HfIr4Al3 (space group P4/mmm) was studied in HSE (remark: doubtful: it includes the strain energy of another functional's geometry), where its formation enthalpy equals -1.14 eV per atom. Within GGA-PBEsol, MgCdIn4O8 (space group F-43m) is found to have a formation enthalpy of -1.71 eV per atom. HgSnS (space group P3m1) was studied in r²SCAN, where its formation enthalpy equals -0.23 eV per atom. Within LDA, ZrNbSi2 (space group P21/m) (remark: doubtful: it includes the strain energy of another functional's geometry) is found to have a formation enthalpy of -0.80 eV per atom. Within r²SCAN, HfZn$_{2}$Si (space group P4/mmm) is found to have a formation enthalpy of -0.32 eV per atom. ZrTiSnS$_{6}$ (space group P3m1) was studied in GGA-PBEsol (remark: doubtful: it includes the strain energy of another functional's geometry), where its formation enthalpy equals -1.11 eV per atom. Hf5Cr (space group P4/mmm) was studied in r²SCAN+rVV10, where its formation enthalpy equals 0.12 eV per atom. Within GGA-PBEsol, NiAu$_{2}$Zn (space group P4mm) is found to have a formation enthalpy of -0.11 eV per atom. Within r²SCAN, HfNbO4 (space group I41md) (remark: doubtful: two programs disagree under PBEsol) is found to have a formation enthalpy of -3.19 eV per atom. Within optB88-vdW, WCu$_{4}$ (space group I4/mmm) (remark: doubtful: it includes the strain energy of another functional's geometry) is found to have a formation enthalpy of 0.16 eV per atom. ordered Ba$_{0.75}$Sr$_{0.25}$O (space group Pm-3m) was studied in WC, where its formation enthalpy equals -2.61 eV per atom. BaAgC2 (space group P4/mmm) was studied in HSE (remark: doubtful: it includes the strain energy of another functional's geometry), where its formation enthalpy equals 1.82 eV per atom. Within r²SCAN, Cs$_{2}$HfCl$_{4}$Br$_{2}$ (space group I4/mmm) is found to have a formation enthalpy of -2.25 eV per atom. AlBrI$_{2}$ (space group Cm) was studied in PET-OMAD-S+D3(BJ) (machine-learned potential), where its formation enthalpy equals -1.05 eV per atom. MoIr$_{4}$Al$_{5}$ (space group P4/mmm) was studied in r²SCAN, where its formation enthalpy equals -0.84 eV per atom. Within r²SCAN+D3(BJ), MgAuAl (space group Cmcm) (remark: doubtful: it includes the strain energy of another functional's geometry) is found to have a formation enthalpy of -0.45 eV per atom.